First-principles data

MgSnF6 (space group Fm-3m) | LAK | mean electron effective mass: 0.60 electron masses
LaYTl2Te4 (space group P2/m) | r²SCAN | mean electron effective mass: 0.65 electron masses
Ga3AlN3P (space group R3m) | HLE17 | mean electron effective mass: 0.15 electron masses
Rb2KTlI4 (space group P2/m) | r²SCAN (remark: doubtful) | mean electron effective mass: 0.54 electron masses
MgCd4Te2Se3 (space group P1) | r²SCAN | mean electron effective mass: 0.12 electron masses
Sr6Te5Se (space group C2/m) | optB88-vdW (remark: doubtful) | mean electron effective mass: 0.31 electron masses
Zr2Ni2AlSb (space group I-42d) | GAM (remark: doubtful) | mean electron effective mass: 0.55 electron masses
Cd2Mg2SSe3 (space group P3m1) | r²SCAN | mean electron effective mass: 0.18 electron masses